DFT results

## TcO(SO4)·H2O in No. 5
r²SCAN results
E_f: -1.30 eV atom⁻¹

## Fe2O3 in P3121
r²SCAN+U results
calculated band-gap energy: 3.01 eV
experimental value: Fe2O3 (phase not stated): band gap 2.2 eV (bulk)

## BeNa2Si in No. 63
r²SCAN results
crystal density: 1.66 g cm⁻³
decomposition energy ΔEd (compound minus competing phases): 77 meV per atom
E_coh: 2.61 eV atom⁻¹
Fermi-level density of states: 0.03 per eV per atom

## Li3Cs3SbAs in No. 160
HSE results
calculated band-gap energy: 1.67 eV

## disodium cyanamide (Na2CN2) in No. 12
HSE results
calculated min. direct gap: 4.46 eV
crystal density: 2.18 g cm⁻³

## Ti3Ac2La2O12 in No. 148
r²SCAN results
E_f: -3.64 eV atom⁻¹

## Sc2SiI in No. 194
r²SCAN results
magnetic moment: 0.00 μB/atom

## Au2KCsCl6 in No. 119
r²SCAN+rVV10 results
crystal density: 4.57 g cm⁻³
decomposition energy ΔEd (compound minus competing phases): 20 meV per atom
E_coh: 2.98 eV atom⁻¹

## Mn3Ni2Na4O10 in No. 5
GGA-PBE results
crystal density: 4.37 g cm⁻³
E_coh: 4.53 eV atom⁻¹

## Co2NiSrO6 in No. 2
r²SCAN+U results
crystal density: 5.05 g cm⁻³

## Mo3Mn2O8 in No. 156
HSE results
calculated band-gap energy: 2.62 eV

## AuLi3O3 in No. 136
HSEsol results
calculated min. direct gap: 3.99 eV
calculated Eg^SOC: 3.82 eV
crystal density: 6.13 g cm⁻³
decomposition energy ΔEd (compound minus competing phases): -21 meV per atom
experimental value: density 5.93 g/cm³ (powder, from unit cell)